Computed values

ZnO(10-10) (wurtzite), fluorinated, 11.9 F per square nanometre, O atom (bonded to Mo, and to Zn of the surface; one of 2 alike) of intact adsorbed MoO2Cl2, θ = 0.75 nm⁻² | r²SCAN+rVV10 (remark: the surface is metastable, as it has a lower form; partly dissociated, with a bond stretched by over 18%; at best metastable, as a reacted form is lower; a bond of the surface opens) | internuclear distance of the oxygen-molybdenum bond 1.72 angstrom | O(adsorbate)-Zn(surface) bond distance 2.11 angstrom | height along the surface normal, measured from the adsorbate-free slab's topmost heavy atom 0.1 angstrom